First-principles data

crystal	symmetry	system	theory	formation energy [eV per atom]	experiment
BiPd	Pmma	spin-unpolarized	r2SCAN+rVV10	-0.23	-
CdCl2	P42/mnm	-	r2SCAN+rVV10	-1.41	CdCl2 (R-3m): formation enthalpy = -391.5 kJ/mol (298 K)
Ti₂Pt₂Li₂O₉	P-3c1	-	r²SCAN	-2.04	-
AlAgTe₂	Ibam	spin-unpolarized	r2SCAN+rVV10	-0.35	-
B₂ONH	C2/m	-	r2SCAN+rVV10	-1.36	-
Pd2Cu8AgAu13	P4mm	-	r²SCAN	-0.08	-
RuCoTa₂	Fm-3m	-	r²SCAN	-0.23	-
TaNb11Si11B	Imm2	-	r²SCAN	-0.60	-
Fe₂₄TeS₄₇	Pm	-	HSEsol	-0.54	-
GaNiTa	F-43m	-	r²SCAN	-0.40	-
PtTi5O12	P2/c	-	r2SCAN+U	-2.85	-
Na₂Rb	P6₃/mmc	-	r²SCAN	0.00	-
LaLi₃As₂	P-3m1	-	r²SCAN	-1.18	-
TaWCN	Pmm2	-	r²SCAN	-0.72	-
VFeOsAl	F-43m	-	r²SCAN	-0.41	-
KTi2As2O	P4/mmm	-	r²SCAN	-1.54	-
Sr6HfO8	Fm-3m	-	r²SCAN	-3.18	-
AuBi₂Te₅	R-3m	-	r2SCAN+D4	-0.11	-
Bi₄MnMg₃La₄	P-42m	-	r2SCAN+rVV10	-0.62	-
Ga₂Zn₂BaN₄	P4₂/m	-	GGA-PBEsol	-0.43	-
AlRbSi	Pnma	spin-unpolarized	r2SCAN+rVV10	0.01	-
Sr2AgReO6	P21/c	-	r²SCAN	-2.21	-
Tl₂GeS₂	P-3m1	-	vdW-DF3-opt2	-0.33	-
Mo5N8	P2/m	-	r²SCAN	-0.48	-
AsPS₃	P2₁/c	-	HSE06+D3	-0.16	-
Sr15Cu(O2)16	C2/m	-	r2SCAN0	-1.95	-
SnRaO₃	Pm-3m	-	r2SCAN+rVV10	-2.47	-
Mn4Rh3Te4	Pmm2	-	r²SCAN	-0.32	-
Mg₇CaO₈	Fm-3m	-	GGA-PBEsol	-2.75	-
TcSn₄Ti₁₄CeO₄₀	P1	-	r²SCAN	-2.92	-
CrO₅P	Pnma	-	r²SCAN	-2.10	-
ordered CuGa₀.₅Al₀.₅SeS	C2	-	r2SCAN+rVV10	-0.74	-